{"formula": "[GeCl3]⁻ in aqueous solution", "case": "trigonal pyramidal, singlet", "xc": "ωB97M-V/SMD//B3LYP-D4 with no outer waters", "HOMO energy [eV]": -8.588, "LUMO eigenvalue (state may have diffuse character) [eV]": 0.951, "implicit solvation energy [kJ mol⁻¹]": -190.8, "μ about the COM [D]": 3.87}
{"formula": "[WCl5(H2O)]⁻ in aqueous solution", "case": "octahedral, triplet", "xc": "ωB97M-V/SMD//B3LYP-D4 with no outer waters", "remark": "a species may have a lower form", "HOMO energy [eV]": -8.111, "LUMO eigenvalue (state may have diffuse character) [eV]": -1.275, "implicit solvation energy [kJ mol⁻¹]": -229.6, "μ about the COM [D]": 9.17}
{"formula": "[Co(C3H2O4)2(H2O)2]⁻ in aqueous solution", "case": "octahedral, singlet, ligand bound by 4 carboxyl O; ligand, in any protonation state: malonate", "xc": "ωB97M-V/SMD//B3LYP-D4 with no outer waters", "HOMO energy [eV]": -10.039, "LUMO eigenvalue (state may have diffuse character) [eV]": -0.067, "implicit solvation energy [kJ mol⁻¹]": -364.7, "μ about the COM [D]": 15.15}
{"formula": "neutral complex [Pb(H2PO4)2(H2O)3] in water", "case": "roughly square pyramidal, singlet, ligand bound by 2 phosphoryl O, protonated at phosphoryl O ×4; ligand, in any protonation state: phosphate", "xc": "ωB97M-V/SMD//B3LYP-D4 with no outer waters", "HOMO energy [eV]": -10.440, "LUMO eigenvalue (state may have diffuse character) [eV]": 0.662, "implicit solvation energy [kJ mol⁻¹]": -208.5, "total dipole moment [D]": 14.13}